Calculated properties

Compound & Case & Theory & net Bader charge on Al in the ground state [e] & Defect-induced change in the Bader charge on aluminum [e] \\
\hline
sapphire (Al$_2$O$_3$) & oxygen-site fluorine complexed with oxygen-site chlorine, charge 0, atom: Al with 2 O at 1.80 to 1.86 Å, 1 F at 1.88 Å and 1 Cl at 2.23 Å, 1.3 Å from the defect & r²SCAN & 1.27 & -1.24 \\